First-principles data

At the PBEsol level, Hg<sub>i</sub><sup>×</sup> in trigonal HgAcO<sub>6</sub>I [No. 149] (27-atom cell, from the pure elements) shows a formation energy of 2.09 eV.

At the HSE06 level, O<sub>i</sub><sup>×</sup> in rhombohedral Ga<sub>8</sub>P<sub>3</sub>As<sub>5</sub> [No. 160] (48-atom cell, from the pure elements) (remark: doubtful: it includes the strain energy of another functional's geometry) shows a formation energy of -1.37 eV.

According to r2SCAN, V<sub>Ba</sub><sup>×</sup> (next to 4 Ba and 4 Ca) in cubic CaBa<sub>3</sub> [No. 225] (32-atom cell, Ba-rich) (remark: doubtful: it includes the strain energy of another functional's geometry) has a formation energy of 0.66 eV.

According to MACE-MPA-0 (machine-learned potential), V<sub>S</sub><sup>×</sup> in rhombohedral Sc<sub>8</sub>CN<sub>3</sub>S<sub>3</sub> [No. 166] (30-atom cell, from the pure elements) has a formation energy of 3.96 eV.

At the PBEsol level, a neutral Cu-on-Rh antisite (next to 6 Al and 2 Cu) in Rh6CuAl5 [C2/m] (36-atom cell, from the pure elements) shows a formation energy of 1.26 eV.

According to r2SCAN+rVV10, Va$_{Mn}^{0}$ in barium calcium manganese oxide (BaCaMn$_2$O$_5$) [P4/mmm, no. 123] (36-atom simulation cell, with respect to the elemental phases) (remark: not the ground state; doubtful: it includes the strain energy of another functional's geometry) has a formation energy of 4.01 eV.

At the HSE06+D3(BJ) level, V<sub>S</sub><sup>×</sup> in orthorhombic W<sub>2</sub>SSe<sub>3</sub> [No. 25] (24-atom cell, from the pure elements) (remark: doubtful: it includes the strain energy of another functional's geometry) shows a formation energy of 4.26 eV.

According to r2SCAN, Sc<sub>i</sub><sup>×</sup> in monoclinic ScY<sub>2</sub>LaP<sub>4</sub> [No. 10] (32-atom cell, from the pure elements) has a formation energy of 1.73 eV.

At the MACE-MPA-0 (machine-learned potential) level, V<sub>Au</sub><sup>×</sup> (site 2 of 5) in monoclinic Au<sub>9</sub>Ti [No. 12] (30-atom cell, Au-rich) shows a formation energy of 0.55 eV.

At the r2SCAN level, Te<sub>i</sub><sup>×</sup> in tetragonal Cd<sub>5</sub>STe<sub>4</sub> [No. 119] (30-atom cell, from the pure elements) shows a formation energy of 1.89 eV.

At the r2SCAN-L level, V<sub>Pb</sub><sup>×</sup> (site 1 of 2) in rhombohedral Pb<sub>2</sub>NiPtO<sub>6</sub> [No. 146] (40-atom cell, from the pure elements) (remark: not the ground state; doubtful: it includes the strain energy of another functional's geometry) shows a formation energy of 3.14 eV.

At the r2SCAN level, Cu<sub>Ga</sub><sup>×</sup> in tetragonal Ga<sub>4</sub>Cu<sub>3</sub>La [No. 123] (32-atom cell, from the pure elements) shows a formation energy of 0.76 eV.

According to SevenNet-0 (machine-learned potential), O<sub>i</sub><sup>×</sup> in triclinic Al<sub>5</sub>InAs<sub>6</sub> [No. 1] (36-atom cell, from the pure elements) has a formation energy of -1.32 eV.

At the r2SCAN+D3(BJ)-ATM level, a neutral H interstitial in RbLi2InCl6 [R-3] (30-atom cell, from the pure elements) (remark: doubtful: it includes the strain energy of another functional's geometry) shows a formation energy of 1.98 eV.

At the HSE06 level, V<sub>Zr</sub><sup>×</sup> (13-fold site) in monoclinic ZrSc<sub>3</sub>O [No. 8] (30-atom cell, from the pure elements) (remark: doubtful: it includes the strain energy of another functional's geometry) shows a formation energy of 1.99 eV.

According to r2SCAN+D3(BJ), V<sub>C</sub><sup>×</sup> (site 1 of 2) in orthorhombic Ti<sub>4</sub>C<sub>3</sub>O [No. 65] (32-atom cell, from the pure elements) has a formation energy of 2.36 eV.

According to PBEsol, V<sub>Ag</sub><sup>×</sup> in cubic AgNi<sub>4</sub>Zr [No. 216] (24-atom cell, from the pure elements) has a formation energy of 1.92 eV.

According to HSE06, Hf<sub>Sc</sub><sup>×</sup> in tetragonal Pt<sub>6</sub>HfSc [No. 123] (32-atom cell, from the pure elements) (remark: doubtful: it includes the strain energy of another functional's geometry) has a formation energy of -0.25 eV.

According to PBEsol, Ga<sub>Sc</sub><sup>×</sup> in orthorhombic GaIn<sub>2</sub>Sc<sub>2</sub>N<sub>5</sub> [No. 71] (30-atom cell, from the pure elements) has a formation energy of 3.73 eV.

At the HSE06 level, a neutral Se vacancy (site 2 of 6) in WMo3S2Se6 [Pm] (24-atom cell, from the pure elements) (remark: doubtful: it includes the strain energy of another functional's geometry) shows a formation energy of 3.00 eV.

According to rev-vdW-DF2, a neutral P-on-Sb antisite (site 1 of 2) in In3P2Sb [P3m1] (48-atom cell, from the pure elements) (remark: doubtful: it includes the strain energy of another functional's geometry) has a formation energy of -0.52 eV.

At the PBEsol level, V<sub>Ba</sub><sup>×</sup> in monoclinic InZnBa [No. 12] (24-atom cell, from the pure elements) shows a formation energy of 2.00 eV.

At the r2SCAN+SOC level, V<sub>Ba</sub><sup>×</sup> (site 2 of 2) in hexagonal PdBaTe [No. 187] (36-atom cell, from the pure elements) (remark: doubtful: it includes the strain energy of another functional's geometry) shows a formation energy of 3.76 eV.

At the r2SCAN+D4 level, Al<sub>Ga</sub><sup>×</sup> (site 3 of 3) in monoclinic AlGa<sub>3</sub>NAs<sub>3</sub> [No. 6] (32-atom cell, from the pure elements) (remark: doubtful: it includes the strain energy of another functional's geometry) shows a formation energy of -0.70 eV.

According to optPBE-vdW, V<sub>Te</sub><sup>×</sup> in rhombohedral NiMnSTe [No. 160] (28-atom cell, from the pure elements) (remark: doubtful: it includes the strain energy of another functional's geometry) has a formation energy of 2.24 eV.

At the MACE-MPA-0 (machine-learned potential) level, V<sub>Rh</sub><sup>×</sup> in tetragonal PtCo<sub>2</sub>Rh [No. 123] (32-atom cell, from the pure elements) shows a formation energy of 1.62 eV.

According to HSE06, a neutral Ag-on-Pd antisite (next to 4 Ag and 8 Pd) in Pd6NiAg [P4/mmm] (32-atom cell, from the pure elements) (remark: doubtful: it includes the strain energy of another functional's geometry) has a formation energy of -0.46 eV.

At the r2SCAN+D3(BJ) level, V<sub>O</sub><sup>×</sup> (2-fold site) in monoclinic Hg<sub>2</sub>K<sub>2</sub>SO<sub>3</sub>Cl<sub>4</sub> [No. 11] (24-atom cell, from the pure elements) (remark: doubtful: it includes the strain energy of another functional's geometry) shows a formation energy of 2.65 eV.

According to r2SCAN, a neutral Al vacancy (site 4 of 6) in NiAgCu2Al6 [Cm] (30-atom cell, from the pure elements) has a formation energy of 0.89 eV.

According to r2SCAN, a neutral O interstitial in Cs2Li4AsSb [Pmm2] (32-atom cell, from the pure elements) has a formation energy of -2.44 eV.

At the HSE06 level, V<sub>Si</sub><sup>×</sup> (site 8 of 11) in orthorhombic GeSi<sub>15</sub> [No. 25] (32-atom cell, Si-rich) (remark: doubtful: it includes the strain energy of another functional's geometry) shows a formation energy of 4.30 eV.

According to HSE06, a neutral O vacancy (5-fold site) in Sr2ScSbO6 [C2/m] (30-atom cell, from the pure elements) (remark: doubtful: it includes the strain energy of another functional's geometry) has a formation energy of 4.38 eV.